Computed values

XeF2 adsorbed on bare Cu2O(111) (coverage 0.81 per nm², reacted: split into Xe (on Cu) and 2 × F (on Cu), 2 Xe-F bonds opened) was studied in rev-vdW-DF2//r²SCAN+rVV10 (remark: not checked against measurements; the gap nearly closes, so it's sensitive to the cell and method; distant slab atoms move, so it may depend on the cell's size; the surface is metastable, as it has a lower form), where its reactive adsorption energy from the gas (negative if exothermic) equals -4.61 eV.
Mo(CO)6 adsorbed on a full inhibitor layer of trimethylamine (bound by NMe3 → C3H8N* + ½ H2; 3.3 per nm²) on bare Mo(110) surface (surface cell area 1.54 nm², p = 10 Pa) was studied in transition-state theory on optB88-vdW//r²SCAN+rVV10 (remark: not checked against measurements; it binds more strongly between the inhibitors; with estimated vibrations), where its log10 of the equilibrium fractional coverage by the intact molecule, ignoring reactions (250 °C) equals -6.9.
an orthorhombic (Pca2_1) ZrO2(001) ferroelectric capacitor with Rh(111) electrodes at zero bias (8 cation monolayers, single-domain state, abrupt contacts to face-centred cubic Rh strained onto the film, P defined relative to centrosymmetric cubic fluorite) was studied in RPBE on r²SCAN+rVV10 geometries (remark: not checked against measurements), where its out-of-plane electric field in the film (negative if it opposes the polarization) equals 2.0 MV/cm.
Within optB88-vdW//rev-vdW-DF2, NCCN(ads) on Ir(211) (remark: the same calculation in rev-vdW-DF2 missed its lab check) is found to have a formation energy (against NH3(g), CH4(g) and H2(g)) of 4.55 eV.
Within hybrid DFT (HSE06), alpha-Ti (P63/mmc) (remark: not checked against measurements; the lattice has imaginary phonons at 295 K in one or more functionals) is found to have a ballistic conductance per area (across the (0001) plane) of 0.591 ×10¹⁵ S/m², a ballistic conductance per area (across the (10-10) plane) of 0.540 ×10¹⁵ S/m², a ballistic conductance per area (across the (11-20) plane) of 0.548 ×10¹⁵ S/m², a ballistic conductance per area (across the (10-11) plane) of 0.557 ×10¹⁵ S/m² and a ballistic conductance per area (mean over all planes) of 0.564 ×10¹⁵ S/m².
The etch step (*NH)2(*O)SiF + HF(g) + H2O(g) → (*NH)2SiF2 + *OH + H2O(g) (HF breaking the Si-O back bond, with H2O as the proton's relay) on amorphous Si2N2O with 1.7 NH2, 3.4 OH and 3.4 NH per nm² (at the Si that starts bonded to F at 1.59, O at 1.64, N at 1.69 and N at 1.71 Å, whose 1.64 Å bond breaks, 1.18 nm² cell) was studied in transition-state theory on HSE06-D3(BJ)//r²SCAN+rVV10 (remark: r2SCAN+rVV10 missed its lab check on barriers; a lower path may exist; its edge-sharing tetrahedra may be unusually reactive; one patch of a glass that a learned potential made; one site of one small amorphous model; the surface is metastable, as it has a lower form), where its log10 of the rate constant of crossing the barrier in s⁻¹ (from the adsorbed state, 25 °C) equals -22.5, its log10 of the rate constant of crossing the barrier in s⁻¹ (from the adsorbed state, 250 °C) equals -7.9 and its log10 of the rate constant of crossing the barrier in s⁻¹ (from the adsorbed state, 600 °C) equals -0.2.
an O vacancy near the interface of Al2O3 on GaN(0001) (1.1 Å into the amorphous Al2O3 from interface 1, the Ga face, (0001), of GaN against Al2O3, at a site bonded to 2 Al + 1 Ga) was studied in hybrid DFT (HSE06) (remark: one site in one model; a metastable level; includes a wider rearrangement of the stack; not converged with the cell's size; this method missed its lab check; includes rebonding), where its vertical level above valence band of GaN (charge +1 to 0) equals 3.57 eV, its relaxation energy after the vertical transition (charge +1 to 0) equals 1.22 eV, its vertical level above valence band of GaN (charge 0 to +1) equals 0.18 eV, its relaxation energy after the vertical transition (charge 0 to +1) equals 2.17 eV and its mass-weighted displacement ΔQ between the charge states (+1/0) equals 13.7 amu^½ Å.
K segregated at the Σ9 (221)[1-10] symmetric tilt grain boundary in fcc Au (one solute per 0.77 nm² of boundary area) was studied in DFT (r2SCAN) (remark: only its sign was checked against measurements), where its Rice-Wang change in the work of separation per solute atom (negative if embrittling) (solute left where the cleavage finds it) equals -1.18 eV and its change in the work of separation per area (solute left where the cleavage finds it) equals -0.25 J/m².
gaseous SnMe3(OSiH3) (name: trimethyl(siloxo)tin) was studied in ωB97M-V//ωB97X-D3(BJ), where its change in the cation's energy on relaxing from the neutral's geometry equals -0.77 eV.
a neutral Na atom interacting with a neutral Re atom in vacuum (spin-polarized (unrestricted), lowest state found) was studied in scalar-relativistic r²SCAN, where its expectation value of S² (0.25 Å apart) equals 0.00, its expectation value of S² (0.3 Å apart) equals 2.02, its expectation value of S² (0.35 Å apart) equals 2.01, its expectation value of S² (0.4 Å apart) equals 2.01, its expectation value of S² (0.45 Å apart) equals 2.03 and its expectation value of S² (0.5 Å apart) equals 2.07.
a neutral As atom interacting with a neutral Hf atom in vacuum (lowest state found, referenced to the free atoms) was studied in scalar-relativistic CCSD(T) (remark: not checked against measurements; lacks spin-orbit coupling, which matters here; less sure, as one determinant describes the pair poorly), where its interaction energy (1.3 Å apart) equals 48.00 eV and its interaction energy (2.2 Å apart) equals -3.202 eV.
the gas-phase ion-pair dissociation e⁻ + FeBr(CO)4 → Fe(CO)4⁺ + Br⁻ + e⁻ was studied in r²SCAN-D4//ωB97X-D3(BJ) (remark: not checked against measurements; a ground state's spin is unsure), where its thermochemical threshold energy at 0 K equals 7.08 eV.
Within HSE06 ΔSCF on r²SCAN+rVV10 geometries, a Cl atom (bonded to Ta; Cl-Ta 2.30 Å) of intact adsorbed TaCl5 on bare Si(100) in the p(2×2) buckled-dimer reconstruction (adsorbed at a surface density of 0.85 × 10¹⁴ per cm²) (remark: its lab check passed, but had no case like this; partly dissociated, with a bond stretched by over 18%; at best metastable, as a reacted form is lower; less sure, as electrons probably drifted into a level that the hole pulls down; a charge-transfer final state, so the main line may lie higher) is found to have a core-level Cl 2p3/2 binding energy (from the vacuum level of the adsorbate-free surface, calibrated to one measured line) of 204.30 eV.
gaseous W(CO)2 (name: dicarbonyltungsten) was studied in PBE0-D3(BJ)//ωB97X-D3(BJ) (remark: not checked against measurements), where its vertical ionization energy equals 7.59 eV, its vertical electron affinity equals 1.55 eV, its adiabatic electron affinity equals 1.60 eV and its anion vertical detachment energy equals 1.63 eV.
Tricarbonyl(trimethylenemethane)ruthenium adsorbed on a full inhibitor layer of 3-hexyne (bound by hexyne + H* → C6H11*; 2.7 per nm²), less one molecule per cell, on model native oxide of Mo: a-MoO3, 4.1 OH nm⁻² (cell footprint 1.46 nm²) was studied in r²SCAN+rVV10 (remark: not checked against measurements; one patch of a glass that a learned potential made), where its molecular adsorption energy (negative if bound) equals -0.79 eV.
Within rev-vdW-DF2//r²SCAN+rVV10, the reaction O-[C6H15Si]* + MoO2Cl2 → O-MoOCl2(O[C6H15Si])* at a full inhibitor layer of butyl(dimethylamino)dimethylsilane (bound by SiMe2(nBu)(NMe2) + H* → SiC6H15* + C2H7N; 2.7 per nm²) on a-Al2O3 (7.2 OH/nm²) (cell footprint 1.11 nm²) (remark: not checked against measurements; a higher saddle may lie on the way; an unconfirmed saddle; one patch of a glass that a learned potential made; the slab has a lower form) is found to have a transition-state energy (relative to the separated reactants) of 0.91 eV and an activation barrier (from the adsorbed state) of 1.28 eV.
Within HSE06-D3(BJ)//r²SCAN+rVV10, the reaction O-H* + Ru(EtCp)2 → O-Ru(EtCp)* + EtCpH (Ru(EtCp)2 = bis(ethylcyclopentadienyl)ruthenium) at a full inhibitor layer of bis(dimethylamino)dimethylsilane (bound by SiMe2(NMe2)2 + H* → SiC4H12N* + C2H7N; 2.0 per nm²), less one molecule per cell, on amorphous TiO2 with 4.1 OH per nm² (1.46 nm² cell) (remark: not checked against measurements; one patch of a glass that a learned potential made) is found to have a reaction energy (from the separated reactants to the adsorbed products) of 0.16 eV and a reaction energy (from the separated reactants to the separated products) of 1.57 eV.
Within HSE06 on r²SCAN+rVV10 geometries, layered hexagonal (held flat) GaN with B on 8.33% of the cation sites (clamped to the wurtzite phase's (0001) plane at -3% biaxial strain, one quasi-random Ga44B4N48 cell) (remark: not checked against measurements) is found to have an energy relative to the wurtzite film of 528.7 meV per formula unit.
Within r²SCAN ΔSCF on r²SCAN+rVV10 geometries, a surface Cu atom (bonded to 9 Cu, and to O of the adsorbate; 0.1 Å above the adsorbate-free surface's top heavy atom; one of 6 alike) beside intact adsorbed RuO4 on pristine Cu(111) (adsorbed at a surface density of 1.14 × 10¹⁴ per cm²) (remark: its lab check passed, but had no case like this) is found to have a core-level Cu 2p3/2 binding energy (from the Fermi level, calibrated to one measured line) of 932.40 eV, a core-level Cu 2p3/2 binding-energy shift (relative to the substrate's own line) of -0.40 eV, an initial-state part of the Cu 2p3/2 shift (relative to the substrate's own line) of -0.37 eV and a final-state (screening) part of the Cu 2p3/2 shift (relative to the substrate's own line) of -0.03 eV.
Within DFT (LDA), GaN (wurtzite), Gd content 25% of cation sites (stress-free, Ga36Gd12N48 SQS supercell, one configuration) (remark: not checked against measurements) is found to have a static permittivity perpendicular to c (at fixed strain) of 11.68 and a static permittivity along c (at fixed strain) of 14.09.
An In atom (bonded to 6 O at 2.08 to 2.42 Å) in a-InGaZnO (In:Ga:Zn = 4:2:3) (pristine structure from quench run 6) was studied in LAK on r²SCAN geometries (remark: such values missed their lab check, which had only other elements; a learned potential made the glass), where its quadrupole coupling C_Q of ¹¹⁵In equals -136 MHz.
An In atom (bonded to 5 O; 3.89 Å from the defect) at an O vacancy holding two H (charge 0; as two H on metals; the missing O was bonded to 2 In and 1 Ga; nearest metals Ga at 1.7 Å, In at 2.0 Å, In at 2.4 Å, Ga at 3.3 Å and Zn at 3.8 Å) in low-density amorphous structure of InGaZnO4 at 4.75 grams per cubic centimetre was studied in DFT (r2SCAN) (remark: such values missed their lab check, which had only other elements; a learned potential made the glass), where its quadrupole coupling C_Q of ¹¹⁵In equals 227 MHz and its field-gradient asymmetry η equals 0.54.
Within rev-vdW-DF2, adsorbed Al(CH3) on Al/Co-terminated CoAl(110) is found to have a shortest bond from adsorbate Al to surface Co of 2.37 Å, a shortest bond from adsorbate Al to surface Al of 2.78 Å, a Al-C bond length within the adsorbate of 1.96 Å and a C-H bond length within the adsorbate of 1.10 Å.
The reaction O-H* + CoCp(CO)2 → O-Co(CO)2* + CpH (CoCp(CO)2 = dicarbonyl(cyclopentadienyl)cobalt) on a-SiO2 (4.1 OH/nm²) (cell footprint 1.45 nm²) was studied in r²SCAN+rVV10 (remark: not checked against measurements; one patch of a glass that a learned potential made; other bonds change too; the slab has a lower form), where its reaction energy (from the separated reactants to the adsorbed products) equals 0.50 eV, its reaction energy (from the separated reactants to the separated products) equals 1.09 eV and its desorption energy of the gaseous product equals 0.59 eV.
S on Os's site at the I2 stacking fault on (0001) in Os (P63/mmc) was studied in PBEsol on r²SCAN geometries (remark: not checked against measurements; the reference site may not be converged; a lower structure may be missing), where its segregation energy (on the site nearest the fault plane, negative if bound) equals -0.503 eV.
wurtzite Al0.67Sc0.33N in which Ti replaces 2.08% of the cations and C replaces 2.08% of the anions (σ = 0, monodomain, single SQS configuration, Al31Sc16TiCN47) was studied in DFT-PBEsol (remark: not checked against measurements), where its elastic constant C11 equals 295 GPa, its elastic constant C12 equals 151 GPa, its elastic constant C13 equals 133 GPa, its elastic constant C33 equals 177 GPa and its elastic constant C44 equals 99 GPa.
Within harmonic transition-state theory on rev-vdW-DF2, the reaction SiN(CH3)2* + H* → HN(CH3)2* + Si* on Si-terminated TiSi(210) (axes b < c < a) (remark: this method missed its lab check on barriers; the saddle is only one stage's, and another may be higher; DFT didn't follow the whole path) is found to have a log10 of the forward rate constant in s⁻¹ (200 °C, per site at unit coverages) of 0.9, a log10 of the forward rate constant in s⁻¹ (300 °C, per site at unit coverages) of 3.1, a log10 of the forward rate constant in s⁻¹ (400 °C, per site at unit coverages) of 4.6 and a log10 of the backward rate constant in s⁻¹ (300 °C, per site at unit coverages) of 3.5.
Within PBE0-D3(BJ)//ωB97X-D3(BJ), electron-impact dissociative attachment of RhHCl gas forming RhH and Cl⁻ (remark: not checked against measurements) is found to have a thermochemical threshold energy at 0 K of -0.35 eV.
Within a collision-limit estimate on PBE0-D3(BJ), the gas-phase reaction [Ge(OEt)2]2 → 2 Ge(OEt)2 (remark: not checked against measurements) is found to have a log10 of an upper bound on the high-pressure rate constant in s⁻¹ (200 °C) of 8.3, a log10 of an upper bound on the high-pressure rate constant in s⁻¹ (300 °C) of 10.3 and a log10 of an upper bound on the high-pressure rate constant in s⁻¹ (400 °C) of 11.7.
ZnO (P63mc) with Ga on 1.39% of the Zn sites (5.9×10²⁰ cm⁻³) (periodic array of neutral dopants, at the undoped r2SCAN lattice, site symmetry 3m) was studied in DFT (r2SCAN) (remark: not checked against measurements), where its mean nearest-neighbor distance of Ga equals 1.872 Å, its shortest nearest-neighbor distance of Ga equals 1.871 Å, its longest nearest-neighbor distance of Ga equals 1.876 Å, its displacement of Ga from the lattice site equals 0.00 Å and its mean nearest-neighbor distance of the replaced atom in the undoped host equals 1.973 Å.
the gas-phase reaction CHF3 → CF3 + H was studied in a collision-limit estimate on ωB97M-V//PBE0-D3(BJ) with Lindemann falloff (remark: not checked against measurements), where its log10 of an upper bound on the rate constant in s⁻¹ (300 °C, in 100 Pa of N2) equals -25.9.
Within B2GP-PLYP-D3(BJ)//ωB97X-D3(BJ), the gas-phase ion-pair formation e⁻ + AsMe2(iPr) → AsMe(iPr)⁺ + CH3⁻ + e⁻ (remark: not checked against measurements) is found to have a thermochemical threshold energy at 0 K of 10.14 eV.